Computed values

C7H10FO7PS (P-1) by r2SCAN+rVV10 -> mean atomic volume 9.5 Å^3/atom
ScZr2Te4 (C2/m) by r2SCAN+rVV10 -> rigidity modulus 35.4 GPa, Young modulus 88.8 GPa, Poisson coefficient 0.25, crystallographic density Dx 6.37 g/cm^3, bulk modulus B 60.0 GPa, universal elastic anisotropy index 0.41
CaNi5Sn3 (Cmcm) by r2SCAN -> formation enthalpy -0.22 eV atom⁻¹
NbV2Se6 (C2/m) by r2SCAN+rVV10 -> Nb atomic magnetic moment μ(Nb) 0.17 Bohr magnetons, V atomic magnetic moment μ(V) 1.42 Bohr magnetons
La3CoIn3Ge2 (P-62m) by r2SCAN -> PDOS(EF) of lanthanum 5d orbitals per eV per atom of La 0.53, PDOS(EF) of lanthanum 4f orbitals per eV per atom of La 0.042, PDOS(EF) of cobalt 3d orbitals per eV per atom of Co 0.42, PDOS(EF) of indium 5s orbitals per eV per atom of In 0.017, PDOS(EF) of indium 5p orbitals per eV per atom of In 0.13, PDOS(EF) of germanium 4s orbitals per eV per atom of Ge 0.010
AgSnGeS4 (Imma) by r2SCAN -> formation enthalpy -0.29 eV atom⁻¹
Ba2Pt6ZnSn (C2/m) by r2SCAN -> mean atomic volume 22.9 Å^3/atom
LaZn3 (Pmmn) by r2SCAN -> unscreened plasma energy of the conduction electrons 3.93 eV, smallest principal value of unscreened ħω_p 2.17 eV, ħω of the lowest plasmon 11.88 eV, Q_LSP (−ε′/ε″) at 633 nm 0.07, total solar absorptance of an opaque surface 38 %, daylight transmission at 10 nm thickness 24 %
KHgNbBr6 (P-31c) by r2SCAN+rVV10 -> number of 3p electrons per potassium atom in filled states 6.0, centroid of the occupied K 3p PDOS (E_VBM = 0) -13.73 eV, number of 5d electrons per mercury atom in filled states 10, centroid of the occupied Hg 5d PDOS (E_VBM = 0) -5.09 eV, number of 4d electrons per niobium atom in filled states 3.6, number of 4p electrons per bromine atom in filled states 5.3
CsCu3Zn2V2O10Cl (C2) by HSE06 -> computed band gap Eg 3.21 eV
Pt9ZnSn2 (P4/mmm) by r2SCAN -> DOS at the Fermi level (SOC included) 0.44 per eV per atom
AgAu2 (I41/amd) by r2SCAN -> mean atomic volume 17.4 Å^3/atom